First-principles data

1. WZrS4 in I-4: MACE-MPA-0 (machine-learned potential) incompressibility 21 GPa
2. Th2AlH4 in I4/mcm, #140: MACE-MPA-0 (machine-learned potential) incompressibility 99 GPa